First-principles data

vdW-DF-C09 gives ScBN2 (P-6m2, No. 187) (lattice parameters set to AlBN2 values) a near-Fermi-level density of states (DOS, window half-width ≈ 0.2 eV) of 0.446 states/eV per atom and an average Fermi velocity of 2.473 10⁵ m/s.
DFT-PBEsol gives MnFePd3Ni3 (Amm2, No. 38) a near-Fermi-level density of states (DOS, window half-width ≈ 0.2 eV) of 0.706 states/eV per atom, a DOS spin polarization near E_F of -50.30 % and a max. atomic spin moment m_s of 3.773 μ_B.
DFT-PBE predicts that dicobalt silicide (P63/mmc, No. 194) has a near-Fermi-level density of states (DOS, window half-width ≈ 0.2 eV) of 0.820 states/eV per atom.
WC gives CoNiGeSi (Pm, No. 6) a near-Fermi-level density of states (DOS, window half-width ≈ 0.2 eV) of 0.367 states/eV per atom.